[OFR2] Pt₃Zn intermetallic (space group I4/mmm): DOS within ~0.2 eV of EF = 1.143 states/eV per atom, mean carrier speed at the Fermi energy = 2.589 10⁵ m/s
[DFT-HSE06] RuIrNiAl₃ intermetallic (space group P3m1): theoretical band-gap energy = 0.00 eV
[DFT-PBEsol] delta-TiN, shear strain of +1.2% between the [001] and [110] directions: theoretical band-gap energy = 0.00 eV [observed: unstrained TiN (rock-salt (B1), Fm-3m): band gap 0 eV (a metal, no gap)]
[DFT-PBEsol] yttrium copper phosphide (YCu₂P₂) (space group P3̄m1): lowest q = 0 optical phonon frequency ν_opt (minus sign if imaginary) = 94.46 cm^-1, e-ph resistivity at 300 K (I ∥ ab) = 12.93 μΩ cm, c-axis ρe-ph at 300 K = 13.69 μΩ cm, electron-phonon interaction constant lambda = 0.287, electronic MFP λe (T = 300 K) = 10.27 nm
[DFT-r2SCAN] ZnAlSbTe (space group R3m), +2% strain along the [11̄00] axis, no transverse cell relaxation: static relative permittivity = 11.5
[DFT-PBEsol] monoclinic Ag₂CO₃, ε_biax = -0.75% in the (010) plane: lowest q = 0 optical phonon frequency ν_opt (minus sign if imaginary) = 18.24 cm^-1
[DFT-PBEsol] Rb₃K₃Hg₃Te₂Se (space group Imm2), pressure: 4 GPa (remark: without LO-TO splitting): highest optical phonon frequency at Γ = 152 cm^-1
[mBEEF] Mg₂AuCu intermetallic (space group P4/mmm): volume per atom = 16.1 Å³ per atom
[DSH] HgBiSbF₈ (space group Cm): theoretical band-gap energy = 6.07 eV
[DFT-HSE06] ilmenite-type SnTiO₃ (space group R3̄): volume per atom = 16.5 Å³ per atom
[DFT-r2SCAN] SnGe9 (space group I-4m2) (remark: without LO-TO splitting): highest optical phonon frequency at Γ = 286 cm^-1
[HISS] NiAs-type ScTe, ε_biax = -2% in the (112̄0) plane: DOS within ~0.2 eV of EF = 0.438 states/eV per atom, energy relative to the unstrained structure = 8.181 meV atom⁻¹, mean in-plane normal stress in the tension-positive convention = -2.648 GPa
[MACE-MPA-0 (machine-learned potential)] HfPtPdCu intermetallic (space group I4̄m2), ε_biax = +0.8% in the (001) plane (remark: without LO-TO splitting): highest optical phonon frequency at Γ = 165 cm^-1
[DFT-r2SCAN] VMn₃Ge₂C₂ (space group P3m1): formation enthalpy = -0.21 eV/atom
[DFT-r2SCAN] ZnAl₄As₄S (space group R3m), ε_biax = +0.8% in the (0001) plane: lowest q = 0 optical phonon frequency ν_opt (minus sign if imaginary) = 53.73 cm^-1, average high-frequency dielectric constant = 7.683, static refractive index n(0) averaged over directions = 2.772
[DFT-r2SCAN] strontium bismuth sulfide (Sr₂Bi₂S₅) (space group C2/m) (remark: doubtful): orientationally averaged effective hole mass (harmonic average) = 0.349 mₑ
[DSH] ordered In₀.₈Ga₀.₂P₀.₈As₀.₂ (space group I4̄m2): theoretical band-gap energy = 1.31 eV
[DFT-r2SCAN] InGaSe2 (space group P-1): volume per atom = 27.8 Å³ per atom
[r2SCAN+SOC] L10 MnRh: net spin moment = 2.10 μ_B/atom
[optB88-vdW] scandium palladium aluminum silicide (Sc₃PdAl₃Si₂) (space group P6̄2m) (remark: doubtful: it includes the strain energy of another functional's geometry): formation enthalpy = -0.80 eV/atom
[DFT-HSE06] RbAuH₂I₄ (space group I222): CBM effective mass = 0.36 mₑ
[DFT-HSE06] strontium calcium platinum silicide (Sr₂CaPt₃Si₆) (space group C2/m): volume per atom = 20.1 Å³ per atom
[PET-OMat-S (machine-learned potential)] half-Heusler VCoGe: formation enthalpy = -0.38 eV/atom
[DFT-HSE06] Cu₂HgSiSeS₂Te (space group Cm), uniaxial strain ε = -1.5% along [100]: largest Se–ligand distance in the first coordination shell = 2.603 Å, mean ε_trans = 0.427 %
[PET-OMat-S (machine-learned potential)] ordered Na₀.₅Li₁.₅BF₅ (space group C2/m), ε_biax = +0.5% in the (001) plane (remark: without LO-TO splitting): highest optical phonon frequency at Γ = 1048 cm^-1
[DFT-r2SCAN] rubidium potassium indium fluoride (RbKInF₅) (space group Pmmm): lowest q = 0 optical phonon frequency ν_opt (minus sign if imaginary) = -38.95 cm^-1, average high-frequency dielectric constant = 1.898, static refractive index n(0) averaged over directions = 1.378
[MACE-MPA-0 (machine-learned potential)] Ru₄NiPdAl₄ intermetallic (space group Amm2), uniaxial strain ε = -1.5% along [001] (remark: without LO-TO splitting): highest optical phonon frequency at Γ = 309 cm^-1
[rVV10] BiSb₃P₄Se₄ (space group P1): theoretical direct gap Eg,dir = 0.587 eV
[DFT-PBEsol] K₂CdSiTe₄ (space group I4̄2m), shear strain of +1.2% between the [110] and [001] directions (remark: without LO-TO splitting): highest optical phonon frequency at Γ = 335 cm^-1
[DFT-HSE06] rhombohedral BiAlO₃ (space group R3c): theoretical band-gap energy = 4.14 eV
[SG4] rubidium tantalum fluoride (RbTaF₆) (space group Fm3̄m), +2% strain along the [001] axis, no transverse cell relaxation: theoretical direct gap Eg,dir = 6.537 eV
[DFT-PBEsol] TaNb2Pt3 (space group P4/mmm) (remark: without LO-TO splitting): highest optical phonon frequency at Γ = 224 cm^-1